crystal & system & theory & remark & result \\
\hline
on Ru(10$\bar{1}$1), the step Ru(cyclo-C(CHCH$_3$)CHCHCHCHCH)(CH$_2$CHCHCH$_2$)(a) → Ru(CH$_2$CHCHCH$_2$)(a) + cyclo-C(CHCH$_3$)CHCHCHCHCH(a) & - & optB88-vdW//rev-vdW-DF2 & this method puts whole depositions too far uphill; a bond is so stretched that an adsorbate may be little more than its pieces & reaction energy E$_{rxn}$, non-interacting separate adsorbates -0.39 eV \\
elementary step CF$_3$C(O)O* + * → CF$_3$CO* + O* on Rh(211) & - & r2SCAN+rVV10//rev-vdW-DF2 & not checked against measurements; the slab's lower magnetic state isn't used & reaction energy E$_{rxn}$, non-interacting separate adsorbates 0.20 eV \\
Langmuir–Hinshelwood step cyclo[C(CH$_2$CH$_2$)CHCHCHCH](a) + O(a) → cyclo[C(CHCH$_2$)CHCHCHCH](a) + OH(a) over Mo(110) & - & rev-vdW-DF2 & not checked against measurements & reaction energy E$_{rxn}$, non-interacting separate adsorbates 0.23 eV \\
SiOCH model surface of methylated a-SiO$_2$ (2.8 Si-CH$_3$/nm², 1.4 OH/nm²) & reaction RuCpEt(CO)2 → Ru(C5H5)Et(CO)* + CO (RuCpEt(CO)2 = dicarbonyl(cyclopentadienyl)(ethyl)ruthenium) at a full inhibitor layer of (dimethylamino)trimethylsilane (bound by SiMe3(NMe2) + H* → SiC3H9* + C2H7N; 0.7 per nm²), 1.45 nm² surface unit cell & ωB97M-V//r2SCAN+rVV10 & not checked against measurements; one patch of a glass that a learned potential made; the slab may have a lower form & reaction energy from the separated reactants to the adsorbed products 0.94 eV \\
cyclo[CCH(O)CH$_2$CH$_2$CHCHCH$_2$CH$_2$]* + * → cyclo[CCH(O)CH$_2$CH$_2$CCHCH$_2$CH$_2$]* + H* over Ir(111) & - & RPBE//rev-vdW-DF2 & not checked against measurements & reaction energy E$_{rxn}$, non-interacting separate adsorbates -0.51 eV \\
reaction Ti(N(CH3)2)2Cl* → Ti(N(CH3)2)Cl* + N(CH3)2* on Si-terminated C49-TiSi2(021) (axes a < c < b) & - & RPBE//rev-vdW-DF2 & this method puts whole depositions too far uphill & reaction energy E$_{rxn}$, non-interacting separate adsorbates -0.43 eV \\
the reaction CH2CO* → CH2* + CO* on Si-terminated CoSi2(111) & - & optB88-vdW//rev-vdW-DF2 & not checked against measurements & reaction energy E$_{rxn}$, non-interacting separate adsorbates -0.15 eV \\
reaction AlH(Cp)* → Al(Cp)* + H* on Al/Sc-terminated Al3Sc(111) & - & r2SCAN+rVV10//rev-vdW-DF2 & this method puts whole depositions too far uphill & reaction energy E$_{rxn}$, non-interacting separate adsorbates -0.22 eV \\